First-principles data

hydroxylated (101) face of α-cristobalite SiO₂ with 4.9 OH nm⁻² present as single silanols, gain peak (mostly the Hf-H stretch of HfH bonded to two Cl and two O) in the infrared difference spectrum (after less before, reacting groups only, field normal to the surface, 20 cm-1 line width) of the step O-HfCl3* + H2 → O-HfHCl2* + HCl (earlier: HfCl4 binds at O-H and loses Cl as HCl), 1.6 nm² cell / r²SCAN+rVV10 (remark: not checked against measurements; the product may have lower forms) / infrared intensity gained (per cell, as that of one line of the same height): 1.6 km/mol